Calculated properties

- zircon-type hafnium(IV) silicate, W on the Hf site: r2SCAN (remark: this charge state isn't settled) Bader charge of the W atom (defect charge -4) 0.71 e